First-principles data

When C_Si near the nitrided SiO2/4H-SiC(11-20) heterointerface (2.3 Å from interface 1 inside the 4H-SiC, coordinated by 3 C and 1 N) is calculated with HSE06 hybrid DFT (remark: one site in one model; shallow levels aren't counted), the lowest-energy charge state throughout the 4H-SiC gap is 0.00 e.